First-principles data

- tetragonal Al2 Ga1 Sc2 in P4/mbm: r²SCAN avg. Im ε_inter for λ from 800 to 2500 nm 36
- rhombohedral Cl2 La2 Se1 in R3̄m: r2SCAN+rVV10 avg. Im ε_inter for λ from 800 to 2500 nm 2.7
- orthorhombic Ru2 Sc1 Y2 in Immm: r²SCAN avg. Im ε_inter for λ from 800 to 2500 nm 36
- hexagonal Ir3 Zr1 in P6₃/mmc: r²SCAN avg. Im ε_inter for λ from 800 to 2500 nm 39
- tetragonal Mn2 V1 Zn1 in P4/mmm: r²SCAN avg. Im ε_inter for λ from 800 to 2500 nm 21
- Y2Mg3Cu in R-3m: r²SCAN avg. Im ε_inter for λ from 800 to 2500 nm 49
- tetragonal Ba2 Ge1 Sn4 Zn3 in P4̄m2: r²SCAN avg. Im ε_inter for λ from 800 to 2500 nm 23
- tetragonal Ba2 Ir1 N1 Sb1 in P4/mmm: r2SCAN+rVV10 avg. Im ε_inter for λ from 800 to 2500 nm 12
- rhombohedral C3 Hf5 Sn2 in R3̄m: r²SCAN avg. Im ε_inter for λ from 800 to 2500 nm 25
- orthorhombic Co1 Ga1 Ge2 in Cmcm: r²SCAN avg. Im ε_inter for λ from 800 to 2500 nm 31
- Pd2HfSb in P63/mmc: r²SCAN avg. Im ε_inter for λ from 800 to 2500 nm 19
- orthorhombic Co1 Cr1 Ta1 in Imma: r²SCAN avg. Im ε_inter for λ from 800 to 2500 nm 50